Relaxed structures from a DFT study of Mg on Sc's site next to a vacancy of O in Sc2O3 (Ia-3)

They can include metastable forms and reference structures, such as a clean host or a free molecule. Learned potentials proposed many of the starting structures, and made any amorphous part.

A periodic cell (MgO95Sc63, charge -1), relaxed in r2SCAN:
159
Lattice="0 9.8338 9.8338 -9.8338 -9.8338 0 0 -9.8338 9.8338" pbc="T T T"
O -1.525 -1.159 1.082
O -3.856 -3.404 1.169
O -6.09 -5.985 1.517
Sc -7.394 -7.381 2.453
Sc -4.568 -4.918 2.46
Sc -2.458 -2.454 2.465
Sc -0.333 -0.004 2.484
O -8.653 -8.772 3.402
O -6.089 -3.85 3.397
O -3.752 -1.071 3.398
O -5.983 -8.312 3.748
O -3.85 -6.44 3.75
O -8.309 -6.088 3.841
O -1.089 -1.557 3.762
O -1.501 1.157 3.815
O -3.407 -3.756 3.854
Sc -0.036 2.456 4.536
Sc -4.918 -2.454 4.565
Sc -7.377 -9.476 4.918
Sc -2.461 -5.273 4.922
Sc -7.381 -4.567 4.912
Sc -2.447 -0.337 4.894
Sc -4.916 -7.377 5.273
Sc -0.004 -2.461 5.273
O -8.313 -11.002 5.984
O -3.393 -8.666 5.986
O -6.435 -6.085 5.984
O -1.521 -3.753 5.988
O -3.393 1.171 5.983
O -8.768 -8.312 6.084
O -1.068 -6.439 6.086
O -5.987 -3.398 6.087
O -3.851 -1.518 6.085
O -1.069 3.39 6.093
O -8.664 -13.683 6.436
O -6.083 -8.765 6.438
O -3.748 -5.987 6.44
O -8.666 -3.852 6.438
O -1.166 -1.065 6.436
Sc -7.376 -12.291 7.375
Sc -9.48 -9.829 7.37
Sc -4.56 -9.833 7.38
Sc -7.377 -7.374 7.375
Sc -2.455 -7.38 7.392
Sc -5.271 -4.919 7.381
Sc -0.353 -4.919 7.382
Sc -7.376 -2.457 7.378
Sc -2.458 -2.458 7.375
Sc -4.565 0.001 7.368
Sc -2.461 2.461 7.372
Sc -0.359 4.914 7.371
O -8.653 -15.811 8.305
O -6.086 -10.899 8.314
O -8.667 -5.984 8.314
O -3.749 -3.849 8.314
O -6.088 -1.066 8.315
O -1.168 1.066 8.318
O -1.164 -8.761 8.354
O -8.765 -11.35 8.665
O -3.856 -8.312 8.656
O -5.984 -6.434 8.667
O -1.064 -3.396 8.663
O -8.771 -1.519 8.668
O -3.852 1.517 8.667
O -1.069 6.437 8.669
O -6.436 -13.58 8.766
O -3.401 -11.013 8.762
O -8.314 -8.664 8.768
O -1.508 -6.088 8.767
O -6.438 -3.747 8.77
O -3.396 -1.167 8.765
O -1.52 3.749 8.771
Sc -9.827 -17.223 9.485
Sc -4.917 -12.293 9.481
Sc -4.914 -2.457 9.482
Sc -0.001 2.459 9.479
Sc -7.382 -15.101 9.832
Sc -7.371 -10.183 9.837
Sc -7.371 -5.276 9.837
Sc -7.388 -0.35 9.842
Sc -2.46 0.355 9.832
Sc -2.459 5.272 9.835
Sc -2.482 -9.483 9.87
Sc -2.466 -4.581 9.852
Sc -4.882 -7.366 10.205
Sc -0.001 -2.46 10.186
Sc -4.921 2.459 10.187
Sc -0.005 7.384 10.195
O -8.315 -13.578 10.898
O -6.436 -8.664 10.904
O -3.42 -6.065 10.892
O -8.317 -3.754 10.901
O -1.517 -1.162 10.9
O -6.434 1.168 10.899
O -3.399 3.747 10.903
O -8.777 -16.266 10.995
O -5.981 -11.351 11.001
O -8.77 -6.439 11.003
O -3.846 -3.38 11.003
O -5.983 -1.516 11.002
O -1.069 1.523 11.003
O -3.729 -8.767 11.344
O -8.665 -10.898 11.354
O -6.095 -5.983 11.361
O -1.171 -3.838 11.352
O -8.658 -1.088 11.36
O -3.749 1.068 11.354
O -1.17 5.984 11.354
Sc -9.506 -14.766 12.301
Sc -7.377 -12.292 12.292
Sc -5.248 -9.816 12.283
Sc -7.37 -7.377 12.29
Mg -2.49 -7.353 12.323
Sc -9.48 -4.916 12.292
Sc -4.546 -4.94 12.296
Sc -7.369 -2.465 12.291
Sc -2.461 -2.458 12.289
Sc -5.273 0.002 12.294
Sc -0.354 0.001 12.292
Sc -2.46 2.459 12.293
O -8.668 -8.767 13.232
O -6.083 -3.851 13.235
O -3.748 -1.059 13.232
O -1.171 3.851 13.232
O -1.165 -5.961 13.257
O -8.769 -13.23 13.584
O -5.987 -8.317 13.58
O -3.865 -6.416 13.596
O -8.765 -3.4 13.583
O -1.065 -1.514 13.584
O -6.437 -11.003 13.684
O -8.317 -6.086 13.685
O -3.392 -3.735 13.684
O -6.435 -1.168 13.683
O -1.521 1.17 13.683
Sc -4.915 -2.461 14.394
Sc 0 2.459 14.397
Sc -7.371 -9.482 14.748
Sc -2.458 -5.282 14.727
Sc -7.371 -4.563 14.748
Sc -2.459 -0.353 14.752
Sc -4.901 -7.364 15.087
Sc -0.002 -2.461 15.105
O -8.317 -11.001 15.822
O -6.433 -6.083 15.812
O -1.517 -3.747 15.82
O -8.77 -8.314 15.917
O -5.982 -3.395 15.92
O -3.848 -1.519 15.917
O -6.085 -8.769 16.265
O -3.749 -5.988 16.285
O -1.17 -1.061 16.274
Sc -9.483 -9.829 17.217
Sc -7.371 -7.373 17.202
Sc -5.269 -4.92 17.207
Sc -2.459 -2.459 17.21
O -3.748 -3.853 18.15
O -5.981 -6.436 18.498
O -8.301 -8.663 18.584
